DFT results

## C5H5Br2N3 (Pbcn, #60)
r2SCAN+rVV10 results
energy separation between the two highest valence bands: 0.00 eV

## InKO6Ti2 (C2/c, #15)
DFT-r2SCAN results
atomic volume: 14.4 A^3/atom